Relaxed structures from a DFT study of randomly placed P atoms on Al sites in Al3Sc (Pm-3m); 2.9 per 100 lattice sites, or 4% of the Al sites

They can include metastable forms, forms that only their symmetry keeps from distorting, and reference structures, such as a clean host or a free molecule. Many lattices were held, and may come from another functional. Learned potentials proposed many of the starting structures, and made any amorphous part.

A periodic cell (150 Al, 6 P and 52 Sc atoms), relaxed in PBEsol with the lattice free:
208
Lattice="0.002 8.1005 -12.2901 0.0024 12.1558 8.1967 16.2066 0.0035 -0.0004" pbc="T T T"
Sc 0.011 8.092 -12.26
Sc 8.102 8.101 -12.283
Sc 12.153 8.11 -12.264
Al 4.05 10.133 -10.251
Al 2.031 8.08 -10.235
Al 6.074 8.097 -10.241
Al 10.127 8.108 -10.236
Al 14.188 8.087 -10.234
Al 0.004 10.133 -10.245
Al 8.106 10.139 -10.249
Al 12.156 10.145 -10.243
Al 2.025 6.048 -8.187
Al 14.193 6.045 -8.191
Al 6.079 6.057 -8.19
Al 10.133 6.06 -8.192
Sc 0.007 8.086 -8.203
Sc 4.05 8.099 -8.195
Sc 8.099 8.097 -8.199
Sc 12.164 8.097 -8.199
Al 2.023 10.132 -8.215
Al 6.077 10.134 -8.205
Al 10.133 10.137 -8.209
Al 14.187 10.139 -8.207
Sc 4.051 12.171 -8.221
Sc 8.105 12.17 -8.212
Sc 12.164 12.175 -8.208
Sc 16.201 12.173 -8.217
Al 0.004 6.051 -6.16
Al 12.162 6.059 -6.154
Al 2.023 8.113 -6.165
Al 6.073 8.104 -6.152
Al 10.131 8.095 -6.169
Al 14.193 8.105 -6.163
Al 8.099 10.135 -6.17
Al 12.166 10.135 -6.177
Al 0.007 10.158 -6.161
Al 4.047 10.15 -6.163
Al 2.02 12.174 -6.22
Al 6.068 12.161 -6.154
Al 10.131 12.165 -6.174
Al 14.204 12.169 -6.155
Al 4.052 14.186 -6.214
Al 8.103 14.185 -6.152
Al 12.165 14.2 -6.161
Al 16.203 14.207 -6.226
Al 2.008 16.194 -6.189
Al 4.049 6.067 -6.143
Al 8.106 6.064 -6.148
Al 6.071 16.207 -6.132
Al 10.146 16.208 -6.14
Al 14.203 16.222 -6.036
P 2.092 14.189 -4.362
Sc 4.049 4.049 -4.09
Sc 8.105 4.045 -4.099
Sc 12.164 4.047 -4.092
Sc 16.202 4.049 -4.089
Al 2.022 6.08 -4.097
Al 6.074 6.084 -4.095
Al 10.133 6.072 -4.104
Al 14.188 6.077 -4.116
Sc 0.009 8.116 -4.13
Sc 4.039 8.116 -4.119
Sc 8.107 8.106 -4.119
Sc 12.159 8.1 -4.138
Al 10.127 10.129 -4.145
Al 2.023 10.175 -4.143
Al 6.061 10.151 -4.116
Al 14.208 10.165 -4.148
Sc 3.973 12.244 -4.111
Sc 8.11 12.156 -4.119
Sc 12.155 12.162 -4.134
Al 6.078 14.171 -4.086
Al 10.128 14.175 -4.098
Al 14.137 14.178 -4.104
Sc 3.99 16.112 -4.08
Sc 8.106 16.196 -4.088
Sc 12.152 16.193 -4.069
Al 2.033 18.187 -4.059
Al 6.067 18.206 -4.084
Al 10.126 18.229 -4.069
Sc 4.05 20.246 -4.087
Sc 0.106 12.367 -4.035
Sc 0.107 15.999 -3.981
Al 14.205 18.201 -4.049
Al 12.186 10.13 -2.202
Al 16.185 10.183 -2.2
Al 12.165 6.111 -2.05
Al 2.01 8.136 -2.101
Al 6.074 8.12 -2.055
Al 10.147 8.109 -2.107
Al 14.186 8.142 -2.126
Al 4.071 10.146 -2.117
Al 8.089 10.133 -2.118
Al 10.148 12.143 -2.096
Al 14.167 12.149 -2.113
Al 4.044 2.029 -2.037
Al 8.107 2.031 -2.04
Al 12.156 2.019 -2.041
Al 16.205 2.017 -2.04
Al 2.019 4.068 -2.046
Al 6.076 4.07 -2.044
Al 10.135 4.068 -2.048
Al 14.182 4.067 -2.046
Al 4.048 6.11 -2.044
Al 8.105 6.104 -2.048
Al 16.199 6.12 -2.048
Al 6.08 12.146 -2.045
Al 2.044 12.165 -2.026
Al 4.085 14.149 -1.985
Al 8.107 14.149 -2.033
Al 12.159 14.141 -2.031
Al 2.083 16.177 -1.978
Al 6.083 16.18 -2.032
Al 10.129 16.178 -2.031
Al 14.156 16.174 -2.036
Al 0.01 18.182 -2.033
Al 4.066 18.208 -2.034
Al 8.1 18.215 -2.036
Al 12.162 18.221 -2.031
P 16.141 14.138 -1.923
P 14.184 10.137 -0.317
Al 2.024 2.034 0.003
Al 6.073 2.037 0.001
Al 10.128 2.043 0.001
Al 14.182 2.044 0.02
Sc 4.044 4.078 -0.003
Sc 8.107 4.077 -0.004
Sc 12.16 4.077 -0.008
Sc 16.2 4.078 -0.008
Al 1.999 6.134 -0.011
Al 6.077 6.133 -0.011
Al 10.153 6.126 -0.009
Al 14.18 6.152 -0.006
Sc 3.952 8.218 -0.007
Sc 8.203 8.215 -0.01
Sc 12.159 8.272 -0.028
Sc 16.2 8.292 -0.03
Al 6.081 10.133 -0.009
Sc 8.215 12.042 0.004
Sc 12.17 11.99 -0.013
Sc 3.959 12.05 0.016
Sc 16.202 12.06 -0.045
Al 6.09 14.125 0.005
Al 10.156 14.129 0.007
Al 14.142 14.108 0.023
Sc 16.208 16.106 -0.042
Sc 4.055 16.176 0.026
Sc 8.119 16.176 0.014
Sc 12.165 16.172 0.007
P 10.193 10.128 0.125
Al 2.041 14.129 0.057
P 1.95 10.156 0.174
Al 2.015 4.082 2.031
Al 6.077 4.075 2.032
Al 10.137 4.081 2.036
Al 14.179 4.093 2.034
Al 4.041 6.117 2.023
Al 8.114 6.116 2.028
Al 12.16 6.128 2.029
Al 16.195 6.133 2.023
Al 6.08 8.114 2.031
Al 14.181 8.14 2.015
Al 6.082 12.149 2.048
Al 14.186 12.126 2.033
Al 14.191 16.175 2.047
Al 1.992 8.127 2.094
Al 10.161 8.121 2.099
Al 4.058 10.133 2.12
Al 8.101 10.13 2.117
Al 12.184 10.133 2.128
Al 16.181 10.148 2.118
Al 1.994 12.145 2.122
Al 10.168 12.145 2.114
Al 4.048 14.146 2.065
Al 8.122 14.145 2.05
Al 12.161 14.135 2.061
Al 16.2 14.137 2.064
Al 2.017 16.175 2.063
Al 6.082 16.186 2.056
Al 10.144 16.174 2.056
Al 2.002 6.106 4.078
Al 6.082 6.094 4.066
Al 10.149 6.104 4.089
Al 14.177 6.11 4.067
Sc 4.045 8.113 4.098
Sc 8.113 8.113 4.109
Sc 12.247 8.192 4.124
Sc 16.113 8.198 4.115
Al 2 10.133 4.112
Al 6.08 10.13 4.124
Al 10.156 10.132 4.12
Sc 4.044 12.145 4.126
Sc 8.111 12.15 4.118
Sc 12.25 12.07 4.143
Sc 16.117 12.069 4.144
Al 2.006 14.164 4.119
Al 6.079 14.172 4.109
Al 10.154 14.162 4.114
Al 14.185 14.157 4.093
P 14.187 10.125 4.448
Al 4.038 10.11 6.175
Al 8.111 10.128 6.167
Al 12.167 10.128 6.249
Al 2.01 12.14 6.168
Al 6.075 12.15 6.163
Al 10.145 12.16 6.163
Al 0.004 10.094 6.273
Al 14.188 12.139 6.25

A periodic cell (150 Al, 6 P and 52 Sc atoms), relaxed in PBEsol with the lattice free:
208
Lattice="-12.1878 -8.1798 -4.0525 -8.1167 4.0716 12.1689 -4.0443 12.2467 -8.1138" pbc="T T T"
Al -12.192 6.034 -10.162
Al -14.22 4.063 -10.137
Sc -12.074 8.149 -8.209
Sc -8.205 8.16 -8.205
Al -14.215 2.078 -8.135
Sc -12.181 4.06 -8.118
Al -14.196 6.1 -8.125
Al -10.147 6.06 -8.11
Al -6.1 10.192 -8.098
Sc -4.058 12.238 -8.108
Sc -16.325 4.06 -8.029
Al -12.15 -2.114 -6.088
P -14.211 -0.02 -6.085
Al -10.146 -0.021 -6.1
Al -16.235 2.017 -6.08
Al -12.174 2.073 -6.089
P -18.268 3.996 -6.062
Al -14.215 4.08 -6.089
Al -10.148 4.07 -6.083
Al -12.178 6.113 -6.1
Al -8.103 6.125 -6.092
Al -16.203 6.153 -6.092
Al -14.171 8.133 -6.11
Al -10.134 8.158 -6.099
Al -6.084 8.154 -6.088
Al -8.119 10.197 -6.079
Al -4.065 10.196 -6.066
Al -6.084 12.234 -6.064
Sc -12.171 -4.106 -4.053
Al -10.142 -2.055 -4.052
Sc -16.147 -0.029 -4.132
Sc -12.259 -0.016 -4.146
Sc -8.13 0.001 -4.06
Al -6.098 2.042 -4.059
Sc -16.3 4.068 -4.132
Sc -12.179 4.073 -4.057
Sc -8.123 4.073 -4.055
Sc -4.055 4.077 -4.056
Al -18.213 6.14 -4.052
Al -14.198 6.102 -4.054
Al -10.143 6.111 -4.064
Al -6.075 6.121 -4.058
Sc -16.214 8.144 -4.06
Sc -8.108 8.149 -4.057
Sc -12.163 8.151 -4.061
Al -14.191 10.146 -4.056
Al -6.074 10.134 -4.067
Al -10.134 10.211 -4.059
Al -14.198 -2.113 -4.044
Al -18.25 1.977 -4.043
Al -10.165 2.023 -4.045
Al -14.211 2.079 -4.026
Sc -3.963 8.153 -3.974
Sc -8.024 12.242 -3.963
Al -12.175 -6.153 -2.018
Al -14.205 -4.105 -2.019
Al -10.133 -4.108 -2.036
P -6.09 -4.013 -2.032
Al -16.228 -2.058 -2.026
Al -12.166 -2.049 -2.032
Al -8.135 -1.986 -2.019
Al -18.238 -0.015 -2.036
Al -14.184 -0.022 -2.027
Al -10.174 -0.002 -2.032
Al -6.116 0.015 -2.008
Al -16.223 2.02 -2.031
Al -12.183 2.025 -2.02
Al -8.134 2.034 -2.016
Al -4.069 2.038 -2.02
Al -18.189 4.048 -2.022
Al -14.213 4.065 -2.024
Al -10.17 4.08 -2.015
Al -6.093 4.072 -2.023
Al -2.02 4.063 -2.025
P -20.311 6.086 -2.036
Al -16.213 6.094 -2.025
Al -12.174 6.107 -2.024
Al -8.107 6.113 -2.027
Al -4.061 6.062 -2.025
Al -6.063 8.146 -2.025
Al -18.2 8.155 -2.028
Al -14.192 8.16 -2.034
Al -10.137 8.158 -2.03
Al -16.223 10.2 -2.028
Al -12.157 10.208 -2.042
Al -8.108 10.165 -2.016
Al -10.135 12.239 -2.034
Sc -20.287 4.143 -0.084
Sc -20.293 8.041 -0.085
Al -14.215 -6.097 0.008
Sc -16.242 -4.104 0.015
Sc -12.171 -4.103 -0.007
Al -14.195 -2.061 -0.001
Al -10.137 -2.11 -0.015
Al -6.106 -1.978 0.012
Sc -16.228 -0.031 0.005
Sc -4.069 0.003 0.015
Al -18.251 2.035 -0.006
Al -14.196 1.963 -0.025
Al -6.102 2.036 0.012
Al -2.027 2.035 0.014
Al -10.17 2.097 -0.01
Sc -8.124 4.081 0.005
Sc -4.051 4.073 0.01
Al -22.379 6.094 0.026
Al -18.201 6.084 0.009
Al -10.148 6.121 -0.003
Al -6.07 6.121 0.004
Al -14.197 6.164 -0.007
Sc -16.221 8.145 0.003
Sc -12.168 8.164 -0.006
Sc -8.098 8.165 0.001
Al -18.258 10.122 -0.011
Al -14.207 10.206 -0.008
Al -10.124 10.216 -0.009
Sc -12.178 12.241 -0.008
Sc -8.025 12.316 0.001
Al -10.179 14.269 -0.007
Sc -12.099 -0.021 0.082
Sc -8.215 0.007 0.094
Sc -16.14 4.06 0.093
Sc -12.264 4.083 0.084
Al -14.211 -4.089 2.041
Al -12.182 -2.111 2.026
Al -8.102 -2.104 2.018
Al -18.26 -0.027 2.031
Al -14.192 -0.044 2.035
P -10.164 0.074 2.035
Al -20.279 2.038 2.02
Al -16.237 1.964 2.034
Al -12.184 2.035 2.031
Al -8.119 2.094 2.039
Al -22.318 4.053 2.032
Al -18.268 4.054 2.035
P -14.205 4.111 2.031
Al -10.165 4.099 2.03
Al -6.083 4.085 2.035
Al -20.292 6.085 2.024
Al -8.114 6.129 2.027
Al -16.244 6.151 2.038
Al -12.154 6.178 2.027
Al -18.275 8.123 2.019
Al -14.196 8.17 2.027
Al -10.128 8.181 2.024
Al -16.226 10.144 2.025
Al -12.174 10.204 2.021
Al -8.091 10.224 2.017
Al -14.218 12.237 2.027
Al -10.17 12.232 2.01
Al -12.192 14.272 2.027
Al -16.261 -6.105 2.051
Al -16.23 -2.085 2.051
Al -6.093 0.002 2.057
Al -4.07 2.03 2.052
Sc -12.096 -0.022 3.977
Sc -8.21 -0.005 3.976
Sc -16.153 4.059 3.977
Sc -12.27 4.087 3.975
Al -18.267 6.081 4.048
Sc -16.246 -4.194 4.147
Al -18.261 -2.079 4.066
Al -14.202 -2.07 4.068
Sc -20.291 -0.035 4.057
Sc -16.228 -0.038 4.063
Al -18.258 2.022 4.059
Al -14.197 1.962 4.085
Al -6.094 2.025 4.074
Al -10.169 2.098 4.069
Sc -20.371 4.053 4.135
Sc -8.123 4.087 4.058
Al -10.15 6.123 4.054
Al -6.074 6.117 4.061
Al -14.206 6.17 4.066
Sc -16.233 8.151 4.06
Sc -12.165 8.171 4.052
Sc -8.097 8.167 4.051
Al -14.207 10.207 4.056
Al -10.121 10.213 4.057
Sc -12.175 12.236 4.055
Al -18.331 -4.104 6.092
Al -20.301 -2.071 6.092
Al -16.232 -2.08 6.097
Al -18.237 -0.037 6.105
Al -14.191 -0.033 6.087
Al -10.169 -0.004 6.086
Al -16.241 2.011 6.087
Al -12.183 2.024 6.077
Al -8.13 2.028 6.072
Al -14.212 4.072 6.071
Al -10.173 4.081 6.071
Al -6.086 4.071 6.097
Al -16.248 6.1 6.075
Al -12.175 6.114 6.073
Al -8.121 6.117 6.083
Al -14.203 8.165 6.089
Al -10.134 8.157 6.077
Al -12.17 10.204 6.089
Al -18.257 -2.078 8.114
Al -10.175 2.027 8.101
Al -14.212 2.08 8.098
Sc -12.188 4.079 8.111
Sc -8.129 4.071 8.115
Al -10.149 6.11 8.112
Al -10.127 10.141 8.101
Sc -16.145 -0.031 8.2
Sc -12.271 -0.012 8.198
Al -12.186 2.085 10.144
Al -10.158 4.076 10.144

A periodic cell (150 Al, 6 P and 52 Sc atoms), relaxed in PBEsol with the lattice free:
208
Lattice="-4.0803 12.1516 0.0017 -0.0007 -0.0026 -16.2715 -16.3284 -4.053 -0.0013" pbc="T T T"
Al -14.356 -2.028 -16.265
Al -10.143 -2.007 -16.255
Sc -4.056 -0.007 -16.264
Sc -8.153 0.157 -16.261
Al -10.324 2.007 -16.263
Al -6 2.022 -16.267
Al -2.024 2.036 -16.266
Sc -8.166 3.881 -16.268
Sc -4.071 4.053 -16.267
Al -6.14 6.046 -16.266
Al -10.196 6.052 -16.266
Al -2.094 6.082 -16.264
Sc -12.237 8.108 -16.264
Sc -8.16 8.078 -16.263
Sc -4.093 8.094 -16.268
Al -10.198 10.134 -16.262
Al -6.117 10.114 -16.267
Al -12.257 -2.026 -14.257
Al -8.161 -1.995 -14.258
Al -14.305 -0.014 -14.311
Al -10.274 -0.007 -14.26
Al -16.339 2.029 -14.306
Al -12.273 2.004 -14.294
P -8.199 2.022 -14.28
Al -14.314 4.062 -14.305
Al -16.336 6.066 -14.272
Al -18.363 8.095 -14.253
Al -14.299 8.107 -14.259
Al -16.337 -2.003 -14.245
Al -6.071 -0.007 -14.247
Al -2.02 0.004 -14.23
Al -4.039 2.028 -14.229
Al -10.272 4.048 -14.243
Al -6.081 4.046 -14.243
Al -18.35 4.055 -14.244
Al -2.015 4.055 -14.235
Al -8.173 6.029 -14.25
Al -12.258 6.066 -14.238
Al -4.075 6.073 -14.233
Al -10.201 8.085 -14.238
Al -6.12 8.075 -14.232
Al -8.155 10.112 -14.233
Al -4.065 10.119 -14.234
Sc -8.176 0.1 -12.317
Sc -8.18 3.941 -12.302
Al -14.294 -2.016 -12.225
Al -10.216 -1.998 -12.243
Sc -4.065 -0.001 -12.205
Sc -16.234 0.091 -12.206
Sc -12.35 0.078 -12.216
Al -18.35 2.024 -12.208
Al -10.295 2.025 -12.209
Al -6.062 2.023 -12.192
Al -2.003 2.047 -12.197
Sc -16.238 3.96 -12.205
Sc -12.359 3.961 -12.204
Sc -4.066 4.051 -12.197
Al -10.224 6.038 -12.205
Al -18.343 6.055 -12.207
Al -14.297 6.062 -12.22
Al -6.134 6.051 -12.202
Sc -20.394 8.099 -12.202
Sc -16.33 8.102 -12.224
Sc -12.249 8.099 -12.225
Sc -8.17 8.083 -12.208
Sc -4.072 8.094 -12.199
Al -10.206 10.134 -12.217
Al -6.113 10.119 -12.197
P -14.302 2.024 -12.147
Al -8.167 -2.003 -10.26
Al -16.312 -2.018 -10.174
Al -12.245 -2.016 -10.241
Al -10.216 0 -10.248
Al -6.14 -0.003 -10.181
Al -2.03 0.001 -10.171
Al -8.177 2.009 -10.182
Al -4.075 2.022 -10.168
Al -10.224 4.043 -10.184
Al -6.133 4.038 -10.177
Al -18.351 4.056 -10.167
Al -2.024 4.052 -10.169
Al -8.181 6.044 -10.191
Al -16.325 6.08 -10.166
Al -12.247 6.075 -10.175
Al -4.076 6.07 -10.166
Al -18.348 8.102 -10.163
Al -14.283 8.105 -10.234
Al -10.221 8.09 -10.177
Al -6.126 8.091 -10.172
Al -8.173 10.12 -10.176
Al -4.066 10.124 -10.166
Al -14.273 -0.007 -10.103
Al -16.328 2.027 -10.105
Al -12.251 2.012 -10.106
Al -14.289 4.064 -10.107
P -10.193 -2.017 -8.251
Sc -16.315 -4.051 -8.135
Al -14.266 -2.028 -8.114
Sc -12.15 -0.095 -8.125
Sc -8.256 -0.083 -8.143
Sc -16.32 -0.003 -8.12
Sc -4.084 -0.002 -8.141
Al -14.267 2.008 -8.098
Al -10.208 2.005 -8.128
Al -6.144 2 -8.138
Al -2.034 2.027 -8.137
Sc -12.249 4.049 -8.123
Sc -8.176 4.03 -8.137
Sc -4.085 4.044 -8.136
Sc -16.319 4.057 -8.112
Al -18.34 6.095 -8.126
Al -14.285 6.099 -8.118
Al -10.224 6.08 -8.141
Al -6.136 6.061 -8.14
Al -2.041 6.078 -8.118
Sc -8.18 8.096 -8.143
Sc -4.081 8.099 -8.133
Sc -16.229 8.2 -8.128
Sc -12.33 8.192 -8.141
Al -10.222 10.131 -8.142
Al -6.123 10.122 -8.138
Al -16.322 -2.013 -6.087
Al -14.273 -0.003 -6.082
Al -6.133 -0.002 -6.1
Al -2.039 -0.001 -6.105
Al -16.321 2.026 -6.081
Al -12.244 1.994 -6.089
Al -8.164 2.008 -6.093
Al -4.082 2.019 -6.108
Al -10.205 4.039 -6.091
Al -6.137 4.039 -6.098
Al -18.36 4.065 -6.089
Al -14.289 4.059 -6.081
Al -2.038 4.05 -6.095
Al -16.324 6.094 -6.068
Al -12.245 6.089 -6.1
Al -8.175 6.051 -6.089
Al -4.097 6.072 -6.105
Al -18.348 8.097 -6.09
Al -10.213 8.099 -6.105
Al -6.135 8.091 -6.104
Al -8.175 10.121 -6.102
Al -4.072 10.129 -6.101
Al -12.248 -2.027 -6.029
Al -8.139 -2.004 -6.035
Al -10.201 0.001 -6.032
Al -14.284 8.104 -6.035
Al -14.347 -2.021 -4.082
Al -10.137 -2.01 -4.051
Sc -4.071 -0.007 -4.067
Sc -0.01 0.002 -4.069
Al -14.237 2.012 -4.088
Al -10.264 2.013 -4.076
Al -6.063 2.02 -4.076
Al -2.038 2.033 -4.075
Sc -12.245 4.049 -4.065
Sc -4.086 4.049 -4.072
Al -18.358 6.079 -4.072
Al -14.295 6.081 -4.067
Al -10.194 6.061 -4.063
Al -6.145 6.051 -4.066
Al -2.096 6.081 -4.077
Sc -8.167 8.089 -4.061
Sc -4.095 8.098 -4.071
Al -10.198 10.138 -4.059
Al -6.124 10.119 -4.067
Sc -12.242 -0.089 -3.974
Sc -16.341 0.077 -3.995
Sc -8.152 0.091 -3.96
Sc -16.328 3.971 -3.986
Sc -8.17 3.951 -3.975
Sc -12.229 8.11 -4.048
Sc -16.321 8.189 -3.963
P -16.31 2.019 -2.053
Al -16.351 -2.016 -2.039
P -12.219 -2.014 -2.017
Al -8.137 -1.992 -1.999
Al -14.301 -0.001 -2.046
Al -10.184 0.011 -2.006
Al -6.066 -0.003 -2.014
Al -2.038 0.003 -2.034
Al -12.26 2.011 -2.045
P -8.127 2.015 -1.995
Al -4.058 2.022 -2.034
Al -10.24 4.04 -2.02
Al -6.086 4.043 -2.02
Al -2.092 4.047 -2.039
Al -18.425 4.071 -2.039
Al -14.247 4.061 -2.046
Al -8.163 6.032 -2.012
Al -16.332 6.079 -2.038
Al -12.235 6.082 -2.03
Al -4.105 6.075 -2.034
Al -18.423 8.087 -2.035
Al -14.225 8.104 -2.02
Al -10.191 8.099 -2.022
Al -6.132 8.077 -2.03
Al -8.157 10.114 -2.025
Al -4.09 10.123 -2.034
Sc -12.264 -0.086 -0.086
Sc -16.339 0.085 -0.094
Sc -16.334 3.975 -0.102
Sc -16.33 8.184 -0.091
Sc -0.004 -0.002 0.001
Al -14.255 2.018 -0.014
Sc -12.263 4.048 -0.012
Al -18.359 6.073 0
Al -14.305 6.085 -0.003
